DFT results

compound	symmetry	system	theory	remark	result
wurtzite GaN	P63mc	Be on Ga's site next to Si on Ga's site, charge 0, Cs symmetry, atom: the defect's Si, with 4 N as neighbours	r2SCAN meta-GGA	-	largest wavenumber from the one-atom partial Hessian (rest of the lattice frozen) 558 cm⁻¹; middle principal Einstein frequency of the atom with the rest of the lattice held fixed 534 cm⁻¹; Einstein wavenumber along the softest principal axis (all other atoms fixed) 509 cm⁻¹
cubic O3Sc2	Ia-3, No. 206	hydrogen–vacancy defect pair (H_i–v_O), charge +1, C1 symmetry, atom: the defect's H, with 4 Sc and 4 O as neighbours	r2SCAN meta-GGA	the H fills the vacancy	largest wavenumber from the one-atom partial Hessian (rest of the lattice frozen) 1140 cm⁻¹; middle principal Einstein frequency of the atom with the rest of the lattice held fixed 943 cm⁻¹; Einstein wavenumber along the softest principal axis (all other atoms fixed) 853 cm⁻¹
aluminum nitride AlN	-	interstitial nitrogen (N_i), charge -3, Cs symmetry, atom: the defect's N, with 5 Al as neighbours	r2SCAN meta-GGA	-	largest wavenumber from the one-atom partial Hessian (rest of the lattice frozen) 809 cm⁻¹; middle principal Einstein frequency of the atom with the rest of the lattice held fixed 610 cm⁻¹; Einstein wavenumber along the softest principal axis (all other atoms fixed) 579 cm⁻¹
C	Fd-3m	As on C's site next to N on C's site, charge +1, Cs symmetry, atom: the defect's N, with 2 C and 1 As as neighbours	PBEsol at r2SCAN's lattice	-	largest wavenumber from the one-atom partial Hessian (rest of the lattice frozen) 1027 cm⁻¹